r2SCAN+U gives FeCo2F6 in P42/mnm a Pugh ratio (K/G) of 3.40, a longitudinal sound velocity v_L of 5.97 km s⁻¹, a v_t of 2.75 km s⁻¹, a v_m of 3.10 km s⁻¹, a θ_D of 404 K and a theoretical minimum κ_L of 1.2 W/mK.